Calculated properties

Si₂Cl₆* dissociation to SiCl₂SiCl₃* + Cl* on the (101̄2) face of Si-terminated TaSi₂ carrying 2.6 N(CH₃)₂ per nm², 1.53 nm² cell | rev-vdW-DF2 | transition-state Si–Cl bond length for the bond being broken: 2.55 Å | TS imaginary mode frequency with a frozen slab (absolute value): 127 cm-1 | transition-state net Bader charge of the adsorbate: -0.79 e | ZPE correction to E_a,fwd: -0.05 eV
Cl transfer from adsorbed SiHCl₃ to the surface, leaving adsorbed SiHCl₂, on Si-terminated C54-TiSi₂(111) already bearing 8.8 CH₃ per square nanometer, 1.36 nm² cell | rev-vdW-DF2 (remark: the surface itself rearranges; the layer rearranges into a higher form than its reference, and a lower one may exist; may include a further rebuilding of the surface; a lower path may have been missed) | transition-state Si–Cl bond length for the bond being broken: 2.47 Å | TS imaginary mode frequency with a frozen slab (absolute value): 61 cm-1 | transition-state net Bader charge of the adsorbate: -0.52 e | ZPE correction to E_a,fwd: -0.05 eV
the reaction SiCl4* → SiCl3* + Cl* on Si-terminated tetragonal WSi2(112) precovered with 2.4 O per nm², 1.24 nm² cell | rev-vdW-DF2 (remark: the layer has a lower arrangement that the search missed; counts from the reactant's rearranged layer; the top may be too high, as its layer is in a higher form than the reactant's) | transition-state Si–Cl bond length for the bond being broken: 2.20 Å | TS imaginary mode frequency with a frozen slab (absolute value): 150 cm-1 | transition-state net Bader charge of the adsorbate: -0.28 e | ZPE correction to E_a,fwd: -0.03 eV